First-principles data

| formula | space group | case | theory | remark | result | experimental value |
|---|---|---|---|---|---|---|
| theta-Al₂O₃ | - | H–Si defect pair (Hᵢ–Si_{Al}), charge +1, spin 1/2, on the Al site with 4 O at a mean 1.77 Å, about C1 symmetry, nucleus: O with 3 Al at 1.76 to 1.86 Å, 2.27 Å from the atom with the most spin | r2SCAN on HSE06 geometries | this charge is never the stable one | CQ(¹⁷O) 2.84 MHz; atomic spin population (Voronoi partitioning) 0.031 electrons | - |
| amorphous In-Ga-Zn-O (In:Ga:Zn = 1:1:4) | - | Zn atom (bonded to 4 O at 1.95 to 2.03 Å), defect-free, quenched sample 6 | DFT (r2SCAN) | such values missed their lab check; a learned potential made the glass | ⁶⁷Zn NQCC (C_Q) -5.8 MHz; EFG tensor asymmetry 0.76 | - |
| Ta(110) clean surface | - | reaction WF5* → WF4* + F* (further dissociation; following WF6 → WF5* + F*; the grafted W is bonded to four Ta of the surface), 1.23 nm² cell | r2SCAN+rVV10 | its electronic state is in doubt; the starting surface has a lower form | ΔZPE‡ -0.01 eV; ZPE contribution to the reaction energy ΔE -0.02 eV | - |
| HfH(NH2)CpCl2 adsorbed on Hf/N-terminated HfN(100) | - | - | rev-vdW-DF2 | - | largest C-C bond length inside the adsorbate 1.42 Å; maximum Hf-Cl bond length within the adsorbate 2.65 Å; Hf–H bond length in the adsorbate 1.93 Å; Hf–N bond length in the adsorbate 2.23 Å | - |
| reaction Sc(MeCp)3* → Sc(cyclo[C(CH2)CHCHCHCH])(MeCp)2* + H* on Al/Sc-terminated Al3Sc(111) precovered with 2.0 (MeCp) per nm² | - | 2.03 nm² cell | harmonic transition-state theory on r2SCAN+rVV10//rev-vdW-DF2 | the same calculation in rev-vdW-DF2 missed its lab check on clean surfaces' barriers; the surface itself rearranges; any barrier to entering the layer is left out; may be too fast, as any rise to the separated fragments isn't counted | log10 of the reactive sticking coefficient at 300 °C, neglecting site blocking by the layer -5.8 | - |
| clean Si(001)-(2×1) capped with a single atomic layer of As | - | reaction N (adatom) + As (top layer) → N (top layer) + As (adatom) (incorporation of an adatom), 2.36 nm² cell | RPBE//r2SCAN+rVV10 | not checked against measurements | reaction energy for incorporation (negative = exothermic) -1.05 eV | - |
| CuAl2 | I4/mcm | C16 structure, in shear on (110) along [001], other stresses relaxed | DFT (r2SCAN) | - | ρv² of the slowest elastic wave under 17.5% shear strain 34.1 GPa; ρv² of the slowest elastic wave under 22.8% shear strain 20.9 GPa | - |
| hydrolytic Sn–N bond cleavage with H₃O⁺ in acidic aqueous solution (oxidised tin nitride surface modelled as a Sn(OH)₃-NHSn(OH)₃ cluster) | - | 3 further explicit waters, etchant at 1 mol/L, hydrolysis | PBE0-D3(BJ)/SMD//B3LYP-D4 | this method missed its lab check; includes the metal's uptake of water; the metal may hold too few waters; forms with a further bridge, which can be much lower, were left out | ΔG(separated reactants → reactant complex) at 25 °C -92.4 kJ/mol; Gibbs free energy of the product complex relative to the separated reactants at 25 °C -120.9 kJ/mol | - |
| Gd-doped polar orthorhombic Hf₀.₇₅Zr₀.₂₅O₂ (Pca2₁) with Gd on 6.25% of cation sites and charge-compensating vacancies on 1.56% of O sites | - | stress-free, one quasi-random Hf23Zr7Gd2O63 cell | DFT (PBEsol) | not checked against measurements | isotropic aggregate bulk modulus, (KV + KR)/2 208 GPa; VRH shear modulus 101 GPa | - |
| Co | Fm3̄m | (223) facet, unreconstructed, vicinal to (111) | r2SCAN+rVV10 on rescaled PBEsol geometries | not checked against measurements | surface energy σ 2.9 J m⁻² | Co (Fm-3m): mean surface energy = 1.95 J/m² (solid at melting point) |
| gas-phase protonolysis of MeCpPtMe3 by CH₃CH₂OH, giving Pt(CH₃CH₂O)(CH₃)₃ and MeCpH | - | MeCpH: 1-methylcyclopentadiene | ωB97M-V//ωB97X-D3(BJ) | this method missed its lab check on activation energies; the saddle lies below the separated products | enthalpy of activation at 298 K (singlet pathway, from separated reactants) 86.5 kJ/mol | - |
| ordered Ga₀.₈₇₅Al₀.₁₂₅As | F4̄3m | interstitial Cu atom (Cuᵢ), an ordered alloy | DFT (r2SCAN) | - | Bader charge of the Cu atom in charge state +1 0.28 e | - |
| a-HfO₂/a-InGaZn₄O₇ stack | - | added Hf atom (bonded to 6 O at 2.02 to 2.17 Å; 2.0 Å into the amorphous InGaZn4O7 from the interface) at Hf on Zn's site with added H (charge +3; 3.5 Å into the amorphous InGaZn4O7 from the interface) in a stack | hybrid DFT (HSE06) | one small model of the interface; includes a wider rearrangement of the stack | q_IAO(Hf) in the ground state 1.51 e | - |
| low-cristobalite SiO₂(101) carrying 4.9 single (Q³) SiOH groups per 100 Å² | - | reaction O-H* + SiH3(NsBu2) → O-SiH2(NsBu2)* + H2 (first ligand exchange; NsBu2 = di-sec-butylamido), 1.63 nm² cell | r2SCAN+rVV10 | this method missed its lab check on barriers | forward barrier from the adsorbed state 1.48 eV; E(TS) − E(separated reactants) 0.70 eV; reverse energy barrier from the product state before desorption 2.31 eV; overall activation energy (maximum energy increase from any state to any later state, including desorption) 1.48 eV | - |
| amorphous In-Ga-Zn-O (In:Ga:Zn = 5:1:3) | - | In atom (bonded to 5 O; 3.86 Å from the defect) at interstitial H (charge -1; as H on metal; nearest metals Zn at 1.7 Å, In at 1.9 Å, Zn at 2.5 Å, Ga at 2.9 Å and In at 3.2 Å) | LAK on r2SCAN geometries | such values missed their lab check, which had only other elements; a learned potential made the glass; usually not the lowest form at this charge | ¹¹⁵In quadrupole coupling C_Q (eQV_zz/h) -272 MHz | - |
| polar Pca2₁ phase of HfO₂ with 6.25 cat.% Ce | - | (001) film at +3% biaxial strain, one quasi-random Hf30Ce2O64 cell, uniform polarization reversal with the polar and spacer layers swapping roles | HSE06 on r2SCAN+rVV10 geometries | not checked against measurements; the path passes a structure below both polar states; may be too low, as this method's own top may lie elsewhere | barrier height for polarization switching 0.9 meV per formula unit | - |
| reaction Ru(Me-amd)2(CO)2* → Ru(CH3NC(CH3)NCH2)(Me-amd)(CO)2* + H* on Al-terminated RuAl(100) precovered with 4.3 C2H5 per nm² | - | 1.61 nm² cell, Me-amd: N,N'-dimethylacetamidinate | harmonic transition-state theory on RPBE//rev-vdW-DF2 | may be too fast, as any rise to the separated fragments isn't counted | log10 of the reactive sticking coefficient at 300 °C, neglecting site blocking by the layer -49.2 | - |
| zircon-type HfSiO₄ | - | Al–Al defect pair (Al_{Si}–Al_{Si}), charge 0, atom: Al with 4 O at 1.70 to 1.86 Å, part of the defect | r2SCAN ΔSCF | such values missed their lab check, which had only other elements | Al 2p core-level shift with respect to Al_Si in the -1 charge state 1.04 eV; initial-state component of the Al 2p XPS chemical shift, referenced to aluminum substituting for silicon in the -1 charge state 1.03 eV; final-state screening term in ΔEB(Al 2p) relative to Al_Si(q = -1) 0.01 eV | - |
| reaction Ti(CH3)Cl3* → Ti(CH2)Cl3* + H* on Al-terminated γ-TiAl(110) precovered with 8.8 Cl per nm² | - | 1.37 nm² cell | optB88-vdW//rev-vdW-DF2 | the same calculation in rev-vdW-DF2 missed its lab check on clean surfaces' barriers; the layer has a lower arrangement that the search missed; the surface itself rearranges; counts from the reactant's rearranged layer; the search may have missed a lower arrangement of the layer; may include a further rebuilding of the surface; the layer is metastable; it binds differently on the clean surface | ETS(covered) − ETS(clean), both relative to the gas phase 1.75 eV | - |
| the gas-phase dissociation SbMe2(NHtBu)⁺ → SbMe2⁺ + NHtBu | - | - | ωB97M-V//ωB97X-D3(BJ) | not checked against measurements | dissociation energy (T = 0 K) 2.60 eV | - |
| Ti5Si3 | P63/mcm | Zr migration by the vacancy mechanism, on Ti's site, paired with a vacancy of Ti, rich limits set by the pure elements or spontaneous vacancies, ignoring other compounds | PBEsol on r2SCAN geometries | the same calculation in r2SCAN missed its lab check; a structure wasn't relaxed in its final electronic state; diffusion in real samples may be far faster | diffusion activation energy at the equilibrium vacancy concentration under Ti-rich conditions 5.88 eV; diffusion activation energy at the equilibrium vacancy concentration under Si-rich conditions 4.54 eV | - |
| H₃PO₄-mediated Ti–O bond scission in the TiO₂ model cluster Ti(OH)₃-OTi(OH)₃ in water | - | 4 further explicit waters, etchant at 1 mol/L, a path on which the metal first binds the new group | LC-ωPBE-D3(BJ)/SMD//B3LYP-D4 | this method missed its lab check; a lower path may exist; the metal has fewer neighbors than in many solids, so may react far more easily than its film; the metal may hold too few waters; ωB97M-V's barriers on metals are below measured ones; forms with a further bridge, which can be much lower, were left out | activation free energy at 25 °C (largest rise from the reactants or any earlier minimum) 43.9 kJ/mol; common logarithm of the transition-state theory (TST) rate per bond per second in 1 molar etchant at 25 °C 5.1 | - |
| BaF₂ (bulk) | Fm-3m | etch reaction BaF2(s) + HCOOH(g) → BaF(HCOO)(g) + HF(g) | RPBE//r2SCAN+rVV10 | only r2SCAN+rVV10 has a lab check's verdict | overall reaction energy per removed atom 2.65 eV | - |
| the reaction 3 MoO2Cl2(g) + 4 NH3(g) → Mo(s) + 2 MoOCl3(g) + 2 H2(g) + 2 N2(g) + 4 H2O(g) | - | - | r2SCAN+rVV10//rev-vdW-DF2 | this method missed its lab check, putting depositions too far uphill | ΔE_elec of reaction 3.99 eV; Gibbs reaction energy at 200 °C, all gases at 1 bar each 1.38 eV; Gibbs reaction energy at 300 °C, all gases at 1 bar each 0.94 eV; Gibbs reaction energy at 400 °C, all gases at 1 bar each 0.49 eV | - |
| zinc-blende GaSb | F-43m | interstitial F, in the lowest form on its migration path | DFT (r2SCAN) | not checked against measurements | defect relaxation volume in charge state -1 at EF = E_VBM 3.8 Å³; relaxation volume for q = -1, EF at the CBM -18.8 Å³ | - |
| heavily doped InSb (F-43m) with 6.25% substitution of In by Cd ([Cd] = 9.0×10²⁰ cm⁻³) | - | periodic array of neutral dopants, at the undoped r2SCAN+rVV10 lattice | DFT (r2SCAN) | not checked against measurements | SOC correction to EV − EF in a rigid-band model of the pristine host at equal hole density 0.196 eV | - |
| free-standing monolayer h-BN with a Stone-Wales defect and one adsorbed Sr atom | - | where it lands from below | r2SCAN+rVV10 | the atom heals the defect | Bader partial charge of strontium 0.17 e; Hirshfeld moment on Sr 0.00 μB; total spin moment of the cell 0.0 μB; minimum Sr–N separation 3.80 Å; minimum Sr–B separation 3.81 Å | - |
| individual Cr atom on an uncovered MgO(100) substrate | - | - | r2SCAN+rVV10 | this method missed its lab check on barriers | adatom migration barrier for hopping in the most favourable direction 0.221 eV | - |
| amorphous In-Ga-Zn oxide (In:Ga:Zn = 4:1:1) | - | In atom (bonded to 5 O; 2.83 Å from the defect) at interstitial H (charge -1; as a hydroxyl; nearest metals In at 2.6 Å, In at 2.7 Å, In at 2.8 Å, Zn at 3.2 Å and In at 3.2 Å) | DFT (r2SCAN) | such values missed their lab check, which had only other elements; a learned potential made the glass; it may ionize in a larger cell; metals trap two of the electrons, and in HSE06 such forms are almost never as stable as charge +1 | ¹¹⁵In quadrupole coupling C_Q (eQV_zz/h) 98 MHz; EFG tensor asymmetry 0.76 | - |
| Si(100)-(2×1), with one H on each dimer atom | - | band of the Si-H stretch of SiH bonded to three Si (the higher in wavenumber of 2 such; 2 modes per cell) at the reacting site after the step Si-H* + Mo(NtBu)2(NMe2)2 → Si-Mo(NtBu)2(NMe2)* + HNMe2, 1.2 nm² cell | rev-vdW-DF2 | not checked against measurements; the product may have lower forms | IR intensity per cell from the dynamic dipole normal to the surface 16 km/mol | - |
| hexagonal BN | - | B–Al defect pair (B_{N}–Al_{B}), at the measured lattice, charge +3, spin 1/2, about Cs symmetry, nucleus: N with 3 B at 1.43 to 1.49 Å, 3.17 Å from the atom with the most spin, mean of 2 alike | r2SCAN on HSE06 geometries | - | e²Qq/h (¹⁴N) 0.93 MHz; atomic spin population (Voronoi partitioning) 0.024 electrons | - |
| P diffusion along the Σ3 (111)[1-10] symmetric tilt grain boundary in fcc Ir | - | - | RPBE | the same calculation in r2SCAN missed its lab check | diffusion barrier of the P_IrV_Ir pair along [11̄0] 1.47 eV; diffusion barrier of the P_IrV_Ir pair along [112̄] 1.47 eV | - |